Computed values

## Cl-terminated Si(100)-(2×1) (one Cl per dimer atom), recoil ejection of Cl from the surface, kick 25° from the outward normal at a random open azimuth to the Cl atom, which has 1 Cl-Si bond to the surface and is outermost, 1.18 nm² cell at 0 K
DFT-r2SCAN results
remark: Bader's method divides the host's own bonds unreliably
average QTAIM charge of the Si atoms directly bonded to it before the impulse: 0.67 e